Calculated properties

AM05 gives Sr$_2$Ge$_4$Sb$_3$As (Cm) (on the lattice of Sr2Sn4Sb3As) (remark: doubtful: the gap is so narrow that the bands may be crossed or inverted) a calculated smallest direct gap of 0.195 eV.
hybrid DFT (HSE06) predicts that Rb$_2$TaSCl$_5$ (I4mm) has a calculated smallest direct gap of 3.482 eV.